Mg3ZnSe4 (space group P-43m) by SOGGA -> elastic stiffness constant C<sub>44</sub> 23.68 GPa, ν (Hill average) 0.358
SnGeSi<sub>5</sub>C (space group I-4) by PBEsol -> elastic stiffness constant C<sub>44</sub> 82.24 GPa, highest Gamma-point phonon wavenumber of the calculated cell 712.1 cm⁻¹, excess enthalpy over a mechanical mixture of I-4 Ge<sub>2</sub>Si<sub>5</sub>C and I-4 Sn<sub>2</sub>Si<sub>5</sub>C -17.70 meV per atom, ν (Hill average) 0.233, polycrystalline longitudinal sound velocity 6.966 km/s, aggregate shear-wave velocity V<sub>S</sub> 4.108 km/s